Computed values

We ran HSE06+D3 on RbCOF3 (P21/c) and found that its total magnetic moment per atom is 0.00 μB per atom. We ran r2SCAN, with independent particles on Gd₂CoSn₆ (Cmmm, orthorhombic) and found that its imaginary refractive index k of the film at 248 nm is 2.66 and its optical constant n of the film at a wavelength of 248 nm is 1.59.